Experiment gives ZnSe (F-43m) an ionisation energy of 6.7 eV (sum of band gap and electron affinity). Calculations on zinc monoselenide(112̄0) surface [R3m] (t_film = 6.0 Å) with HSE06 hybrid DFT yield an E_vac − E_VBM of 6.45 eV.
Calculations on ScRbTe₂(112̄0) surface [R3̄m] (t_film = 8.5 Å) with DFT-LDA (remark: doubtful: it includes the strain energy of another functional's geometry) yield a surface formation energy of 0.46 J/m².
With DFT (PBEsol), we obtain for the (010) surface of PtNi2Cu3 [Cm] (6.5 Å film) a work function Φ of 4.70 eV.
Calculations on the (100) surface of Rb2AuCuTe2 [C2/m] (8.0 Å film) with revTPSS yield an E_vac − E_VBM of 3.46 eV.
With DFT (PBEsol), we obtain for K3H2Cl [P-3m1] a C44 of 11.97 GPa, a Poisson's ratio from the Hill-averaged bulk and shear moduli of 0.230, a vL (polycrystal) of 4.060 km s⁻¹, an aggregate shear-wave velocity VS of 2.405 km s⁻¹ and a θD from the mean sound velocity of 271.1 K.
With r2SCAN+rVV10, we obtain for Sn₂SrGe₂ [P3̄m1] (remark: doubtful: it includes the strain energy of another functional's geometry) a ΔEf of -0.28 eV atom⁻¹.
Calculations on neutral oxygen in an interstitial position in PbCaSr₂Te₄ [P2/m] (32-atom supercell, referenced to the pure elements) with DFT (PBEsol) yield an energy of formation of -1.62 eV.
With vdW-DF-C09, we obtain for a neutral K interstitial in KGeVCl6 [P312] (27-atom cell) a M_tot per cell of 7 μB and a maximum spin magnetic moment on a single atom of 2.212 μB.
Calculations on Ni substituting for Ru (next to 7 Al, 6 Ru and 1 Ta) in TaRu6Al5 [C2/m] (1 in 18) with SevenNet-0 (machine-learned potential) yield a substitution energy of -0.07 eV.
With DFT-LDA, we obtain for a neutral C interstitial in Sc2ZrGa9 [P4/mmm] (48-atom cell, from the pure elements) (remark: doubtful: it includes the strain energy of another functional's geometry) an energy of formation of 1.93 eV.
Calculations on Mg6YSc3Co4 [Cm] with PBEsol+DMFT yield a largest screened d-shell local moment in the paramagnetic phase of 0.256 μB, a largest instantaneous d-shell moment m_inst of 1.421 μB and a quasiparticle mass renormalization of 1.331.
With r2SCAN meta-GGA, we obtain for a neutral Ru-on-Sn antisite in TiRuIrSn [I-4m2] (32-atom cell) a mean outward NN displacement Δr around the defect of -0.082 angstrom and a maximum host-atom displacement of 0.255 angstrom.
With PET-MAD-S 1.6 (machine-learned potential), we obtain for YLuCl5F [I4mm] a largest normal-mode wavenumber at the simulation cell's Brillouin-zone center of 459.8 cm⁻¹.
With HSE06 hybrid DFT, we obtain for tellurium-site selenium (site 3 of 3) in GeBi₄STe₆ [P3̄m1] (1/18 substitution) a calculated largest energy gap near the Fermi level of 0.801 eV and a calculated E_LUMO − E_HOMO of 0.801 eV.
Calculations on nitrogen-site carbon in Ga₄NAs₂Sb [I4̄2m] (1/4 substitution) with DFT (PBEsol) yield a substitution energy of 2.00 eV.
With DFT-LDA, we obtain for the (100) surface of HgC4N2H4Br2 [C2/m] (6.0 Å film) an E_vac − E_VBM of 5.89 eV.
With HSE06 hybrid DFT, we obtain for HfIn₂SiO₇(010) surface [Cm] (t_film = 8.8 Å) a calculated minimum direct band gap of 4.339 eV.
Calculations on the (100) surface of CoAlGe [P4/nmm] (5.8 Å film) with optB86b-vdW yield a work function Φ of 4.88 eV.
With r2SCAN meta-GGA, we obtain for a neutral manganese vacancy (next to 8 Al and 6 Mn) in Al₄FeMn₃ [P4/mmm] (32-atom supercell, referenced to the pure elements) (remark: doubtful: it includes the strain energy of another functional's geometry) an energy of formation of 0.44 eV.
Calculations on TiPd4 [I4/m] with r2SCAN meta-GGA yield a unit cell dimension a of 6.226 angstrom and a c-axis length of 3.845 angstrom.
With DFT (PBEsol), we obtain for a slab model of the (112̄0) surface of Zn₂Au₄YMg (t ≈ 9 Å, outermost Au atoms replaced with Cu) a work function Φ of 3.74 eV.
With SCAN+rVV10, we obtain for nitrogen-site fluorine in δ′-dititanium nitride (1/10 substitution) (remark: doubtful: it includes the strain energy of another functional's geometry) a substitution energy of 1.21 eV.
Calculations on CrHf₂N₃(001) surface [Immm] (t_film = 4.6 Å) with HSEsol yield a maximum spin magnetic moment on a single atom of 2.627 μB.
Calculations on Sr₅Se₄Te [I4/m] with HSE06 hybrid DFT yield a unit cell dimension a of 10.05 angstrom and a c-axis length of 6.374 angstrom.
Calculations on Nb₂TaSi₂ [P4/mbm] with r2SCAN+SOC yield a ΔEf of -0.70 eV atom⁻¹.
Calculations on the (001) surface of HfAuIn [Cmcm] (8.4 Å film) with optB86b-vdW yield a density of electronic states g(E) within roughly 0.2 eV on either side of the Fermi level of 0.608 states/eV per atom.
Calculations on oxygen-site selenium (2-fold site) in VCoO₄ [Cmcm] (1/24 substitution) with evGW0@r2SCAN yield a calculated largest energy gap near the Fermi level of 1.976 eV and a calculated E_LUMO − E_HOMO of 1.976 eV.
With r2SCAN meta-GGA, we obtain for the (100) surface of HfZrAg [P4/nmm] (6.2 Å film) a work function Φ of 3.44 eV.
With OFR2, we obtain for Al₂Pd₄Mg₃ [P3̄m1] a density of electronic states g(E) within roughly 0.2 eV on either side of the Fermi level of 0.374 states/eV per atom.
With vdW-DF-cx, we obtain for the (100) surface of Al5P2As3 [C2] (13.3 Å film) a calculated minimum direct band gap of 0.642 eV.
With r2SCAN+rVV10, we obtain for iron-site arsenic in full-Heusler Co₂FeGe (1/8 substitution) a density of electronic states g(E) within roughly 0.4 eV on either side of the Fermi level of 0.280 states/eV per atom, a spin polarization P close to the Fermi level of 9.48 %, a M_tot per cell of 45 μB and a maximum spin magnetic moment on a single atom of 3.161 μB.
With PBEsol+D3(BJ), we obtain for ZnKP(112̄0) surface [P6₃/mmc] (t_film = 4.0 Å) a surface formation energy of 0.92 J/m².